DFT results

Compound	Symmetry	System	Functional	Thermoelectric power (TEP) at 600 K with doping of 1e+18 per cubic centimetre [μV/K]	Thermoelectric power (TEP) at 600 K with doping of 1e+19 per cubic centimetre [μV/K]	Thermoelectric power (TEP) at 600 K with doping of 1e+20 per cubic centimetre [μV/K]	Thermoelectric power (TEP) at 600 K with doping of 1e+21 per cubic centimetre [μV/K]
LiSr2Si3	Fddd	holes	HSE06+SOC	5	13	77	62